Simulation summary

We ran r2SCAN+rVV10//rev-vdW-DF2 on the reaction Ru(EtCp)(dmpd)* → Ru(dmpd)* + (EtCp)* on Ru(0001) precovered with 0.6 dmpd per nm² (1.59 nm² cell, dmpd: 2,4-dimethylpentadienyl) (remark: the same calculation in rev-vdW-DF2 missed its lab check on clean surfaces' barriers; DFT didn't follow the whole path; the saddle is mainly another motion than the bond's breaking) and found that its activation energy from the adsorbed reactant is 1.32 eV.